Task: estimate the DD-r2SCANH result for hydrogen on the oxygen site (site 2 of 3) in Ag6Mo2O7F3Cl in P3m1 (1 in 14).
Answer: calculated gap between filled and empty levels 3.018 eV, net spin moment of the cell 1 μB and largest spin moment on one atom 0.491 μB

Q: What does LDA give for selenium on the tellurium site (site 6 of 6) in BiIn2SbTe6 in Cm (1 in 18)?
A: The calculated gap between filled and empty levels is 0.000 eV.